Simulation summary

CdZn6S7 in R3m, Se substituting for S (site 4 of 7), 1 in 21
functional: MACE-MPA-0 (machine-learned potential)
substitution energy: 0.23 eV

La2TiIr3Si4 in No. 21, Zn replacing Si (site 2 of 3), 1 in 12
functional: r²SCAN
substitution energy: 1.17 eV